{"compound": "BaMgBiH (11-20) surface", "space_group": "P3m1", "system": "12.0 Å slab", "method": "r2SCAN", "ionization energy [eV]": 4.3}
{"compound": "Nb5Co4Ru2Pt", "space_group": "Imm2", "method": "PBEsol", "remark": "doubtful: the cell and its end members may not have kept one structure", "enthalpy of mixing ΔH_mix from the Immm end members Nb5Ru6Pt and Nb5Co6Pt [meV/atom]": -7.524}
{"compound": "RhPSe", "space_group": "P2_13", "method": "r2SCAN", "volume per atom [Å3/atom]": 16}
{"compound": "CaRuCoSi2 (100) surface", "space_group": "I-4m2", "system": "10.0 Å slab", "method": "MS-B86bl", "remark": "doubtful: it includes the strain energy of another functional's geometry", "specific surface energy [J/m2]": 1.9}
{"compound": "ZrTiC2", "space_group": "R-3m", "method": "r2SCAN", "electronic density of states near the Fermi level (within about 0.2 eV) [states/eV per atom]": 0.134}
{"compound": "Sr3Fe2GaO9", "space_group": "P-3m1", "method": "r2SCAN", "unit cell dimension a [Å]": 5.412, "lattice parameter c [Å]": 6.637}
{"compound": "Ti3NbPt12", "space_group": "P4/mmm", "system": "neutral Ti-on-Pt antisite (site 2 of 5), 32-atom cell, from the pure elements", "method": "N12", "remark": "doubtful: it includes the strain energy of another functional's geometry", "E_f [eV]": -0.7}
{"compound": "SrMg2As2 (10-11) surface", "space_group": "P-3m1", "system": "6.8 Å slab", "method": "r2SCAN", "ionization energy [eV]": 4.0}
{"compound": "BeZnS2", "system": "(11-20) film, t_film ≈ 7 Å, surface ∥ parent {110}_cubic, outermost S → Se", "method": "r2SCAN+rVV10", "CBM depth below vacuum [eV]": 3.0}
{"compound": "SrNiAgGe", "space_group": "P4/nmm", "method": "r2SCAN", "remark": "doubtful: it includes the strain energy of another functional's geometry", "enthalpy of formation [eV atom⁻¹]": -0.3}
{"compound": "MnFePtNi3 (110) surface", "space_group": "P4mm", "system": "5.6 Å slab", "method": "HSE06", "remark": "doubtful: it includes the strain energy of another functional's geometry", "specific surface energy [J/m2]": 1.7}
{"compound": "CuInTe2", "space_group": "Pmn2_1", "system": "substitutional Cd impurity at the Cu site (Cd_Cu), 1 out of 8", "method": "rev-vdW-DF2", "theoretical occupied-unoccupied gap [eV]": 0.000}
{"compound": "Mg2RhIn3", "space_group": "Pmma", "system": "neutral H interstitial (H_i), periodic cell with 24 atoms", "method": "r2SCAN", "displacement d_max of the most displaced host atom [Å]": 0.062}
{"compound": "Rb2CdZn2S4 (010) surface", "space_group": "C2/m", "system": "3.9 Å slab", "method": "PET-OMat-S+D3(BJ) (machine-learned potential)", "specific surface energy [J/m2]": 0.5}
{"compound": "Cu3AgBi2O6", "space_group": "P21/c", "method": "HSE06", "remark": "doubtful: the cell and its end members may not have kept one structure", "enthalpy of mixing ΔH_mix from the Pc end members Ag2BiO3 and Cu2BiO3 [meV/atom]": 13.68}
{"compound": "Sr3SSe2", "space_group": "Immm", "method": "MACE-MPA-0+D3(BJ) (machine-learned potential)", "lowest Γ-point phonon frequency excluding acoustic modes (imaginary reported as negative) [1/cm]": 84.69}